{"compound": "aqueous Si-Si hydrolysis in SiGe modeled as the SiF3-Si(SiH3)(GeH3)2 cluster", "system": "associative pathway in pure water, 3 extra explicit H2O", "method": "PBE0-D3(BJ)/SMD//B3LYP-D4", "remark": "this method missed its lab check", "Gibbs energy of the reactant complex relative to the separated reactants (25 °C) [kJ/mol]": 28.7, "Gibbs energy of the first transition state relative to the separated reactants (Si-O forms and H transfer, 25 °C) [kJ/mol]": 60.0, "Gibbs energy of the intermediate relative to the separated reactants (adduct, 25 °C) [kJ/mol]": 8.2, "Gibbs energy of the second transition state relative to the separated reactants (Si-Si breaks and 2 H transfers, 25 °C) [kJ/mol]": 71.3, "Gibbs energy of the product complex relative to the separated reactants (25 °C) [kJ/mol]": -63.4}
{"compound": "cleavage of Si(OH)3-SiH2BH3⁻ at its Si-Si bond by HF2⁻ in water, as a cluster model for boron-doped silicon", "system": "3 additional explicit water molecules, 1 M etchant, associative mechanism", "method": "PBE0-D3(BJ)/SMD//B3LYP-D4", "remark": "this method missed its lab check; continuum solvation is poor at so high a charge", "Gibbs energy of the reactant complex relative to the separated reactants (25 °C) [kJ/mol]": 12.5, "Gibbs energy of the first transition state relative to the separated reactants (Si-F forms, 25 °C) [kJ/mol]": 66.6, "Gibbs energy of the intermediate relative to the separated reactants (adduct, 25 °C) [kJ/mol]": 56.0, "Gibbs energy of the second transition state relative to the separated reactants (Si-Si breaks and H transfer, 25 °C) [kJ/mol]": 122.9, "Gibbs energy of the product complex relative to the separated reactants (25 °C) [kJ/mol]": -99.2}
{"compound": "SiH(SiH3)(OH)-SiH3 silicon model cluster with its Si-Si bond oxidized by H2O2 + F⁻ in aqueous solution", "system": "3 extra explicit H2O, preassociated etchant at 1 mol/L, multistep oxidation", "method": "LC-ωPBE-D3(BJ)/SMD//B3LYP-D4", "remark": "this method missed its lab check", "Gibbs energy of the reactant complex relative to the separated reactants (25 °C) [kJ/mol]": 6.7, "Gibbs energy of the first transition state relative to the separated reactants (Si-O forms and H transfer, 25 °C) [kJ/mol]": 57.8, "Gibbs energy of the intermediate relative to the separated reactants (adduct, 25 °C) [kJ/mol]": 42.6, "Gibbs energy of the second transition state relative to the separated reactants (Si-O forms, Si-Si breaks, O-O breaks and H transfer, 25 °C) [kJ/mol]": 94.3, "Gibbs energy of the product complex relative to the separated reactants (25 °C) [kJ/mol]": -500.3}
{"compound": "hydrolytic Si–N scission by the acid H3O⁺(aq) in a SiF3-NHSiH3 cluster representing silicon nitride", "system": "2 additional explicit water molecules, 1 M etchant, associative mechanism", "method": "PBE0-D3(BJ)/SMD//B3LYP-D4", "remark": "this method missed its lab check", "Gibbs energy of the reactant complex relative to the separated reactants (25 °C) [kJ/mol]": 31.1, "Gibbs energy of the first transition state relative to the separated reactants (Si-O forms, 25 °C) [kJ/mol]": 53.1, "Gibbs energy of the first intermediate relative to the separated reactants (adduct, 25 °C) [kJ/mol]": 49.6, "Gibbs energy of the second transition state relative to the separated reactants (H transfer, 25 °C) [kJ/mol]": 45.6, "Gibbs energy of the second intermediate relative to the separated reactants (adduct, 25 °C) [kJ/mol]": 6.9, "Gibbs energy of the third transition state relative to the separated reactants (Si-O forms, 25 °C) [kJ/mol]": 28.2}
{"compound": "Sn(CH3)2(OH)-OSn(OH)2CH3 cluster (model of a Sn-oxo resist) undergoing Sn-O bond cleavage by HF2⁻ in aqueous solution", "system": "3 extra explicit H2O, [etchant] = 1 M, incoming ligand coordinates to the metal first", "method": "r2SCAN-D4/SMD//B3LYP-D4", "remark": "this method missed its lab check; includes the metal's uptake of water; the metal may hold too few waters; forms with a further bridge, which can be much lower, were left out", "Gibbs energy of the reactant complex relative to the separated reactants (25 °C) [kJ/mol]": -5.8, "Gibbs energy of the first transition state relative to the separated reactants (Sn-F forms and H transfer, 25 °C) [kJ/mol]": 1.9, "Gibbs energy of the first intermediate relative to the separated reactants (with the bond whole and a new group other than water on the metal, 25 °C) [kJ/mol]": -29.8, "Gibbs energy of the second intermediate relative to the separated reactants (with the bond whole and a new group other than water on the metal, 25 °C) [kJ/mol]": -46.5, "Gibbs energy of the third transition state relative to the separated reactants (2 H transfers, 25 °C) [kJ/mol]": -14.4, "Gibbs energy of the third intermediate relative to the separated reactants (with the bond whole and a new group other than water on the metal, 25 °C) [kJ/mol]": -50.0}
{"compound": "wet H3PO4 etch of the Si-O bond in Si(CH2Cl)(CH3)2-OSiH3, a cluster representing a silylated oxide or low-k film", "system": "reactants plus 3 explicit H2O, etchant conc. 1 M, direct non-adduct route", "method": "ωB97M-V/C-PCM//B3LYP-D4", "remark": "this method missed its lab check", "Gibbs energy of the reactant complex relative to the separated reactants (25 °C) [kJ/mol]": 33.4, "Gibbs energy of the transition state relative to the separated reactants (Si-O forms, Si-O breaks and 3 H transfers, 25 °C) [kJ/mol]": 107.4, "Gibbs energy of the product complex relative to the separated reactants (25 °C) [kJ/mol]": 19.1}
{"compound": "breaking of the Ge-Si bond in a cluster model of SiGe, GeH2(OH)-SiH3, on reaction with NH2O⁻ in the aqueous phase", "system": "3 additional explicit water molecules, 1 M etchant, associative mechanism", "method": "ωB97M-V/SMD//B3LYP-D4", "remark": "this method missed its lab check", "Gibbs energy of the reactant complex relative to the separated reactants (25 °C) [kJ/mol]": 10.2, "Gibbs energy of the first transition state relative to the separated reactants (Ge-O forms and H transfer, 25 °C) [kJ/mol]": 21.7, "Gibbs energy of the first intermediate relative to the separated reactants (adduct, 25 °C) [kJ/mol]": 5.4, "Gibbs energy of the second transition state relative to the separated reactants (Ge-Si breaks, 25 °C) [kJ/mol]": 80.1, "Gibbs energy of the second intermediate relative to the separated reactants (with the bond broken and a new group on the center, 25 °C) [kJ/mol]": 68.9, "Gibbs energy of the third transition state relative to the separated reactants (H transfer, 25 °C) [kJ/mol]": 81.1}
{"compound": "the aqueous cleavage of the Hf-O bond of Hf(OH)3-OHf(OH)3 (a cluster model of HfO2) by H3PO4", "system": "3 further explicit waters, etchant at 1 mol/L, a path on which the metal first binds the new group", "method": "r2SCAN-D4/SMD//B3LYP-D4", "remark": "this method missed its lab check; includes the metal's uptake of water; the metal may hold too few waters; forms with a further bridge, which can be much lower, were left out", "Gibbs energy of the reactant complex relative to the separated reactants (25 °C) [kJ/mol]": -107.3, "Gibbs energy of the first transition state relative to the separated reactants (Hf-O forms, 25 °C) [kJ/mol]": -96.0, "Gibbs energy of the intermediate relative to the separated reactants (with the bond whole and a new group other than water on the metal, 25 °C) [kJ/mol]": -144.2, "Gibbs energy of the second transition state relative to the separated reactants (Hf-O breaks, 25 °C) [kJ/mol]": -107.3, "Gibbs energy of the product complex relative to the separated reactants (25 °C) [kJ/mol]": -111.5}
{"compound": "silicon cluster SiH2(SiH3)-H: Si-H cleavage by aqueous OH⁻ with N(CH3)4⁺", "system": "1 M pre-complexed etchant, +3 explicit H2O, associative route", "method": "LC-ωPBE-D3(BJ)/SMD//B3LYP-D4", "remark": "this method missed its lab check", "Gibbs energy of the reactant complex relative to the separated reactants (25 °C) [kJ/mol]": 25.5, "Gibbs energy of the first transition state relative to the separated reactants (Si-O forms, 25 °C) [kJ/mol]": 51.4, "Gibbs energy of the intermediate relative to the separated reactants (adduct, 25 °C) [kJ/mol]": 36.7, "Gibbs energy of the second transition state relative to the separated reactants (Si-H breaks and H transfer, 25 °C) [kJ/mol]": 65.3, "Gibbs energy of the product complex relative to the separated reactants (25 °C) [kJ/mol]": -53.5}
{"compound": "the aqueous oxidation of the Si-Si bond of Si(OH)3-SiH(SiH3)2 (a cluster model of silicon) by peracetic acid", "system": "3 further explicit waters, etchant at 1 mol/L, multistep oxidation", "method": "r2SCAN-D4/SMD//B3LYP-D4", "remark": "this method missed its lab check", "Gibbs energy of the reactant complex relative to the separated reactants (25 °C) [kJ/mol]": 7.6, "Gibbs energy of the first transition state relative to the separated reactants (Si-O forms and H transfer, 25 °C) [kJ/mol]": 58.8, "Gibbs energy of the first intermediate relative to the separated reactants (adduct, 25 °C) [kJ/mol]": 41.9, "Gibbs energy of the second intermediate relative to the separated reactants (adduct, 25 °C) [kJ/mol]": 35.2, "Gibbs energy of the third transition state relative to the separated reactants (Si-O forms, Si-Si breaks, O-O breaks and H transfer, 25 °C) [kJ/mol]": 27.8, "Gibbs energy of the product complex relative to the separated reactants (25 °C) [kJ/mol]": -505.9}
{"compound": "reaction in which H3PO4 cleaves the Ta–N bond of TaO(OH)2-NHTaO(OH)2, a model fragment of an oxidised tantalum nitride surface, in an aqueous medium", "system": "3 extra explicit H2O, [etchant] = 1 M, incoming ligand coordinates to the metal first", "method": "ωB97M-V/C-PCM//B3LYP-D4", "remark": "this method missed its lab check; includes the metal's uptake of water; the metal may hold too few waters; forms with a further bridge, which can be much lower, were left out", "Gibbs energy of the reactant complex relative to the separated reactants (25 °C) [kJ/mol]": -127.4, "Gibbs energy of the first transition state relative to the separated reactants (Ta-O forms, 25 °C) [kJ/mol]": -130.3, "Gibbs energy of the first intermediate relative to the separated reactants (with the bond whole and a new group other than water on the metal, 25 °C) [kJ/mol]": -183.0, "Gibbs energy of the second transition state relative to the separated reactants (Ta-O forms, 25 °C) [kJ/mol]": -150.6, "Gibbs energy of the second intermediate relative to the separated reactants (with the bond whole and a new group other than water on the metal, 25 °C) [kJ/mol]": -199.5}
{"compound": "the aqueous cleavage of the Ge-O bond of Ge(GeH3)3-OH (a cluster model of germanium) by OH⁻", "system": "3 further explicit waters, etchant at 1 mol/L, associative path", "method": "PBE0-D3(BJ)/SMD//B3LYP-D4", "remark": "this method missed its lab check", "Gibbs energy of the reactant complex relative to the separated reactants (25 °C) [kJ/mol]": 9.0, "Gibbs energy of the intermediate relative to the separated reactants (adduct, 25 °C) [kJ/mol]": 39.5, "Gibbs energy of the second transition state relative to the separated reactants (Ge-O breaks and H transfer, 25 °C) [kJ/mol]": 37.5, "Gibbs energy of the product complex relative to the separated reactants (25 °C) [kJ/mol]": 7.4}
{"compound": "hydrolysis of the Ga–O bond in the Ga2O3 cluster model GaCl2(H2O)-OGa(OH)2(H2O) by H2O in aqueous solution", "system": "hydrolysis in pure water, 3 additional explicit water molecules", "method": "r2SCAN-D4/SMD//B3LYP-D4", "remark": "this method missed its lab check; includes the metal's uptake of water; the metal may hold too few waters; forms with a further bridge, which can be much lower, were left out", "Gibbs energy of the reactant complex relative to the separated reactants (25 °C) [kJ/mol]": -16.9, "Gibbs energy of the transition state relative to the separated reactants (Ga-O breaks, 25 °C) [kJ/mol]": 13.4, "Gibbs energy of the product complex relative to the separated reactants (25 °C) [kJ/mol]": -11.2}
{"compound": "H3O⁺-mediated hydrolysis of the Si–C bond of the SiC or SiCO model cluster SiF3-CH2CH2SiH3 in water", "system": "3 additional explicit water molecules, 1 M etchant, associative mechanism", "method": "ωB97M-V/SMD//B3LYP-D4", "remark": "this method missed its lab check; probably too high, as the hydronium must stay beside the bond", "Gibbs energy of the reactant complex relative to the separated reactants (25 °C) [kJ/mol]": 38.9, "Gibbs energy of the intermediate relative to the separated reactants (adduct, 25 °C) [kJ/mol]": 64.8, "Gibbs energy of the second transition state relative to the separated reactants (Si-O forms, Si-C breaks and 2 H transfers, 25 °C) [kJ/mol]": 182.0, "Gibbs energy of the product complex relative to the separated reactants (25 °C) [kJ/mol]": -34.0}
{"compound": "aqueous cleavage of the Si-As bond of SiH2(OH)-AsH2 (a cluster model of arsenic-doped silicon) by HF with H3O⁺", "system": "1 M pre-complexed etchant, +3 explicit H2O, associative route", "method": "LC-ωPBE-D3(BJ)/SMD//B3LYP-D4", "remark": "this method missed its lab check", "Gibbs energy of the reactant complex relative to the separated reactants (25 °C) [kJ/mol]": 21.8, "Gibbs energy of the first transition state relative to the separated reactants (Si-F forms and 3 H transfers, 25 °C) [kJ/mol]": 51.3, "Gibbs energy of the first intermediate relative to the separated reactants (adduct, 25 °C) [kJ/mol]": 17.2, "Gibbs energy of the second transition state relative to the separated reactants (H transfer, 25 °C) [kJ/mol]": 44.0, "Gibbs energy of the second intermediate relative to the separated reactants (adduct, 25 °C) [kJ/mol]": 8.3, "Gibbs energy of the third intermediate relative to the separated reactants (adduct, 25 °C) [kJ/mol]": 20.1}
{"compound": "the aqueous cleavage of the Si-N bond of Si(NH2)2(OH)-N(SiH3)2 (a cluster model of silicon nitride) by H3PO4 with H3O⁺", "system": "3 further explicit waters, etchant at 1 mol/L, its parts already together, associative path", "method": "ωB97M-V/SMD//B3LYP-D4", "remark": "this method missed its lab check", "Gibbs energy of the reactant complex relative to the separated reactants (25 °C) [kJ/mol]": -10.9, "Gibbs energy of the first intermediate relative to the separated reactants (adduct, 25 °C) [kJ/mol]": -30.1, "Gibbs energy of the second transition state relative to the separated reactants (H transfer, 25 °C) [kJ/mol]": -25.7, "Gibbs energy of the second intermediate relative to the separated reactants (adduct, 25 °C) [kJ/mol]": -68.8, "Gibbs energy of the third transition state relative to the separated reactants (Si-O forms and H transfer, 25 °C) [kJ/mol]": -39.5, "Gibbs energy of the third intermediate relative to the separated reactants (adduct, 25 °C) [kJ/mol]": -58.5}
{"compound": "the aqueous cleavage of the Si-O bond of Si(OH)2F-OH by HF2⁻ with NH4⁺", "system": "3 further explicit waters, etchant at 1 mol/L, its parts already together, associative path", "method": "PBE0-D3(BJ)/SMD//B3LYP-D4", "remark": "this method missed its lab check", "Gibbs energy of the reactant complex relative to the separated reactants (25 °C) [kJ/mol]": -2.7, "Gibbs energy of the first transition state relative to the separated reactants (Si-F forms and H transfer, 25 °C) [kJ/mol]": 32.7, "Gibbs energy of the first intermediate relative to the separated reactants (adduct, 25 °C) [kJ/mol]": 7.5, "Gibbs energy of the second intermediate relative to the separated reactants (adduct, 25 °C) [kJ/mol]": 19.3, "Gibbs energy of the third transition state relative to the separated reactants (Si-O breaks, 25 °C) [kJ/mol]": 30.5, "Gibbs energy of the product complex relative to the separated reactants (25 °C) [kJ/mol]": -9.4}
{"compound": "aqueous cleavage of the Ge-Ge bond of GeH3-GeH3 (a cluster model of germanium) by acid hydrolysis with H3O⁺", "system": "reactants plus 3 explicit H2O, etchant conc. 1 M, direct non-adduct route", "method": "ωB97M-V/C-PCM//B3LYP-D4", "remark": "this method missed its lab check", "Gibbs energy of the reactant complex relative to the separated reactants (25 °C) [kJ/mol]": 53.2, "Gibbs energy of the transition state relative to the separated reactants (Ge-O forms, Ge-Ge breaks and 2 H transfers, 25 °C) [kJ/mol]": 200.8, "Gibbs energy of the product complex relative to the separated reactants (25 °C) [kJ/mol]": 55.5}
{"compound": "aqueous-phase oxidation of the Ge-Ge bond of Ge(GeH3)3-GeH3 (Ge cluster model) by PAA + HF", "system": "3 more explicit waters, c(etchant) = 1 mol/L, etchant preassembled, oxidation in one step", "method": "PBE0-D3(BJ)/SMD//B3LYP-D4", "remark": "this method missed its lab check", "Gibbs energy of the reactant complex relative to the separated reactants (25 °C) [kJ/mol]": 14.7, "Gibbs energy of the transition state relative to the separated reactants (2 Ge-O bonds form, Ge-Ge breaks and O-O breaks, 25 °C) [kJ/mol]": 130.7, "Gibbs energy of the product complex relative to the separated reactants (25 °C) [kJ/mol]": -312.9}
{"compound": "the aqueous cleavage of the Si-N bond of Si(OSi(OH)3)(OH)2-NHSiH3 (a cluster model of nitride with silica on it) by HF2⁻ with NH4⁺", "system": "3 further explicit waters, etchant at 1 mol/L, its parts already together, associative path", "method": "PBE0-D3(BJ)/SMD//B3LYP-D4", "remark": "this method missed its lab check", "Gibbs energy of the reactant complex relative to the separated reactants (25 °C) [kJ/mol]": 3.0, "Gibbs energy of the first transition state relative to the separated reactants (Si-F forms, 25 °C) [kJ/mol]": 40.9, "Gibbs energy of the intermediate relative to the separated reactants (adduct, 25 °C) [kJ/mol]": -5.4, "Gibbs energy of the second transition state relative to the separated reactants (Si-N breaks, 25 °C) [kJ/mol]": -1.3, "Gibbs energy of the product complex relative to the separated reactants (25 °C) [kJ/mol]": -45.0}
{"compound": "Ge-Ge scission by NH2O⁻(aq) (Ge model cluster: GeH2(OH)-GeH3)", "system": "3 additional explicit water molecules, 1 M etchant, associative mechanism", "method": "r2SCAN-D4/SMD//B3LYP-D4", "remark": "this method missed its lab check", "Gibbs energy of the reactant complex relative to the separated reactants (25 °C) [kJ/mol]": 2.5, "Gibbs energy of the first intermediate relative to the separated reactants (adduct, 25 °C) [kJ/mol]": 6.6, "Gibbs energy of the second transition state relative to the separated reactants (Ge-Ge breaks, 25 °C) [kJ/mol]": 64.9, "Gibbs energy of the second intermediate relative to the separated reactants (with the bond broken and a new group on the center, 25 °C) [kJ/mol]": 45.6, "Gibbs energy of the third transition state relative to the separated reactants (H transfer, 25 °C) [kJ/mol]": 62.7, "Gibbs energy of the product complex relative to the separated reactants (25 °C) [kJ/mol]": 6.5}
{"compound": "the aqueous cleavage of the Si-H bond of SiH(OH)2-H by HF2⁻", "system": "3 further explicit waters, etchant at 1 mol/L, associative path", "method": "PBE0-D3(BJ)/SMD//B3LYP-D4", "remark": "this method missed its lab check", "Gibbs energy of the reactant complex relative to the separated reactants (25 °C) [kJ/mol]": 4.4, "Gibbs energy of the first transition state relative to the separated reactants (Si-F forms, 25 °C) [kJ/mol]": 42.1, "Gibbs energy of the intermediate relative to the separated reactants (adduct, 25 °C) [kJ/mol]": 24.6, "Gibbs energy of the second transition state relative to the separated reactants (Si-H breaks and H transfer, 25 °C) [kJ/mol]": 49.6, "Gibbs energy of the product complex relative to the separated reactants (25 °C) [kJ/mol]": -81.8}
{"compound": "Si-N cleavage reaction in the SiN_x wet etch by aqueous HF (model cluster Si(NH2)2(OH)-NHSiH3)", "system": "2 additional explicit water molecules, 1 M etchant, associative mechanism", "method": "DLPNO-CCSD(T)/CBS//B3LYP-D4 plus ωB97M-V/SMD solvation", "remark": "this method missed its lab check", "Gibbs energy of the reactant complex relative to the separated reactants (25 °C) [kJ/mol]": 4.4, "Gibbs energy of the first transition state relative to the separated reactants (Si-O forms, 25 °C) [kJ/mol]": 24.2, "Gibbs energy of the first intermediate relative to the separated reactants (adduct, 25 °C) [kJ/mol]": 5.1, "Gibbs energy of the second intermediate relative to the separated reactants (adduct, 25 °C) [kJ/mol]": -4.6, "Gibbs energy of the third intermediate relative to the separated reactants (adduct, 25 °C) [kJ/mol]": -28.9, "Gibbs energy of the fourth transition state relative to the separated reactants (Si-F forms, 25 °C) [kJ/mol]": 11.8}
{"compound": "cleavage of the Si-C bond in SiF3-C6H5 by aqueous HF, a cluster model for as-deposited and plasma-treated low-k dielectrics", "system": "3 additional explicit water molecules, 1 M etchant, associative mechanism", "method": "LC-ωPBE-D3(BJ)/SMD//B3LYP-D4", "remark": "this method missed its lab check", "Gibbs energy of the reactant complex relative to the separated reactants (25 °C) [kJ/mol]": 23.9, "Gibbs energy of the first transition state relative to the separated reactants (Si-F forms and H transfer, 25 °C) [kJ/mol]": 33.4, "Gibbs energy of the intermediate relative to the separated reactants (adduct, 25 °C) [kJ/mol]": 9.0, "Gibbs energy of the second transition state relative to the separated reactants (Si-C breaks and 2 H transfers, 25 °C) [kJ/mol]": 113.7, "Gibbs energy of the product complex relative to the separated reactants (25 °C) [kJ/mol]": -87.7}